DFT results

hybrid DFT (HSE06) gives the point defect P_Ti^{0} in orthorhombic TiIrP [Pnma, No. 62] (24-atom cell, from the pure elements) (remark: doubtful: it includes the strain energy of another functional's geometry) a formation energy of 4.0 eV.
DFT-PBEsol predicts that rhombohedral NaAg2SbBr6 [R3, No. 146] has a theoretical widest gap near the Fermi level of 1.988 eV and a theoretical gap between filled and empty levels of 1.988 eV.
vdW-DF3-opt1 predicts that hexagonal BaMo3Se3 [P63/m, No. 176] has a density of states within about 0.4 eV of the Fermi level of 0.484 states/eV per atom.
SevenNet-0 (machine-learned potential) gives orthorhombic La2SnO5 [Pbam, No. 55] a formation energy of -2.8 eV/atom.
DFT (r2SCAN) gives a neutral Br vacancy in KHBr2 [P63/mmc] (32-atom cell) a net spin moment of the cell of 1 μB.
rSCAN gives the (001) surface of SiN2 [Pa-3] (11.1 Å film) an electron affinity of 2.3 eV.
DFT-PBEsol predicts that rhombohedral KScSeTe [R3m, No. 160] has a static dielectric constant of 16.
HSE12s predicts that a 2D form of monoclinic Mo2Se3Te [P2/m, No. 10] (3 layers) (remark: doubtful) has an electron affinity of 4.3 eV.
r2SCAN+SOC predicts that the (10-10) surface plane of D019 Ti3Sn [P63/mmc, No. 194] (5.1 Å film) has a work function of 4.5 eV.
DFT-PBEsol gives the (001) surface of AgCu3 [Imma] (22.1 Å film) a surface energy of 1.2 J/m2.
HISS gives the (100) surface plane of tetragonal CaRhSi [P4/nmm, No. 129] (14.3 Å film) a work function of 3.6 eV.
DFT-PBEsol predicts that the (11-20) surface plane of rhombohedral Ba2PdSe [R-3m, No. 166] (4.6 Å film) has a theoretical smallest direct gap of 1.195 eV.
HISS predicts that the (110) surface plane of tetragonal Ta8V [I4/mmm, No. 139] (13.8 Å film) has a density of states within about 0.2 eV of the Fermi level of 1.068 states/eV per atom.
r2SCAN+D3(BJ) predicts that the (100) surface of YSc2N3 [Cmcm] (11.4 Å film) has an electron affinity of 2.3 eV.
HSEsol predicts that Cs2NaFeH6 [P-3m1] has a largest spin moment on one atom of 1.101 μB.
hybrid DFT (HSE06) gives tetragonal NbRuNiAl [I-4m2, No. 119] a density of states within about 0.2 eV of the Fermi level of 0.125 states/eV per atom.
DFT (r2SCAN) predicts that the point defect Ga_B (3-fold site) in hexagonal Ru2B3 [P63/mmc, No. 194] (2.38% Ga) has a density of states within about 0.4 eV of the Fermi level of 0.192 states/eV per atom.
DFT (LDA) gives the point defect Ir_Si in HP3-SiS2 (1 in 8) a net spin moment of the cell of 1 μB and a largest spin moment on one atom of 0.416 μB.
rVV10 gives a 2D form of rhombohedral CaGe2As2 [R-3m, No. 166] (1 layer) a cleavage energy of 0.7 J/m2.
DFT-PBEsol predicts that the (010) surface plane of monoclinic Ba2ThAg2Se5 [C2/m, No. 12] (4.3 Å film) has a theoretical smallest direct gap of 2.025 eV.
hybrid DFT (HSE06) gives the (100) surface of InAl2As2Sb [I-4m2] (4.2 Å film) an electron affinity of 3.4 eV.
MS0 gives a neutral La-on-Ag antisite (6-fold site) in LaAg3Sb2 [P-3m1] (36-atom cell) (remark: doubtful: the moment doesn't fit the electron count, so bands are partly filled on this k-mesh) a net spin moment of the cell of 0.936 μB and a largest spin moment on one atom of 0.162 μB.
DFT-PBEsol gives Fe substituting for Pt (next to 8 Al, 1 Cu, 1 Ni and 4 Pt) in Pt2Ni3CuAl6 [Amm2] (1 in 4) a lattice constant a of 2.937 Å, a lattice constant b of 5.884 Å, a lattice constant c of 17.41 Å, a mean distance from the doped site to its 14 nearest neighbours of 2.718 Å and a change in volume per atom of -1.983 %.
r2SCAN+D3(BJ)-ATM gives Ir substituting for I in KIO2F2 [Pca21] (1 in 4) a net spin moment of the cell of 2 μB and a largest spin moment on one atom of 0.776 μB.